DFT results

Q: What does HSE03 give for the (100) surface of Mg2Cd3Te5 (C2) (20.4 Å film)?
A: The ionization potential is 5.64 eV.

Task: estimate the SCAN+rVV10 result for a BiGaO3(001) slab (Pnma, orthorhombic) (10.8 Å slab) (remark: doubtful: the cells may differ in a second way, such as a distortion that only some of them made, so their differences needn't come from the stated change).
Answer: ionization potential 5.10 eV

Task: estimate the HSE06 result for a K2Sn3Te5(010) slab (C2/m, monoclinic) (9.0 Å slab).
Answer: ionization potential 4.73 eV

Task: estimate the rev-vdW-DF2 result for an YbH2O2Cl(010) slab (P21/m, monoclinic) (7.0 Å slab) (remark: 4f levels left out).
Answer: ionization potential 7.48 eV

Q: What does HSE06 give for a N-for-O substitution (N_O) (site 3 of 3) in a sheet of NpSeO5 (doped with 10% nitrogen) (remark: doubtful)?
A: The ionization potential is 8.05 eV.

Q: What does PBEsol give for a 2D sheet of PtSe2?
A: The ionization potential is 5.73 eV.

Task: estimate the optPBE-vdW result for the (010) surface of CsK2Cl3 (Immm) (13.1 Å film).
Answer: ionization potential 6.14 eV

Task: estimate the r2SCAN result for an Ag2CdSiS3Te(010) slab (Cm, monoclinic) (11.8 Å slab).
Answer: ionization potential 5.93 eV

Q: What does revTPSS give for a HgSbTeI(010) slab (Cm, monoclinic) (8.5 Å slab)?
A: The ionization potential is 5.12 eV.

Q: What does PBEsol give for a BeZn2SeTe2(11-20) slab (P3m1, trigonal) (8.2 Å slab)?
A: The ionization potential is 5.44 eV.

Task: estimate the PBEsol result for a HgZn2S3(11-20) slab (R3m, rhombohedral) (3.9 Å slab).
Answer: ionization potential 6.00 eV

Task: estimate the LDA result for a Ba2CaS3(001) slab (Immm, orthorhombic) (13.0 Å slab).
Answer: ionization potential 3.26 eV

Task: estimate the r2SCAN result for a neutral Se vacancy (next to 1 Pt and 2 Sn) in a sheet of Sn2PtS4Se2 (27-atom cell) (remark: doubtful).
Answer: ionization potential 5.95 eV

Task: estimate the PBEsol result for a Li9BiSb2(001) slab (Immm, orthorhombic) (13.9 Å slab).
Answer: ionization potential 3.71 eV

Task: estimate the r²SCAN+rVV10 result for a 2D sheet of MoSeTe (Imm2, orthorhombic) (layer number N = 1).
Answer: ionization potential 5.24 eV

Task: estimate the r²SCAN+rVV10 result for the (110) surface of Cs2LiFeCl6 (Fm-3m) (10.6 Å film) (remark: not the ground state).
Answer: ionization potential 6.68 eV